Computed values

At the r²SCAN+rVV10 on rev-vdW-DF2 geometries level, an ordered monolayer of the carboxylic acid C12H25NO2 (R-COOH → RCOO* + ½ H2, R = 11-aminoundecyl) on bare NiAl(110) surface (remark: this kind of calculation missed its lab check) shows a surface density that minimises the energy per molecule, of the two values 3.46 and 4.33 of 4.33 molecules/nm².